First-principles data

We ran r2SCAN meta-GGA on Cu_Ru at the Σ5 (310)[001] STGB of CsCl-type RuAl (Ru-site substitution, d = 0.6 Å from the GB plane, GB area per solute 0.84 nm²) (remark: not checked against measurements) and found that its energy of the segregated solute minus that of the solute on a substitutional site in bulk RuAl is 0.63 eV.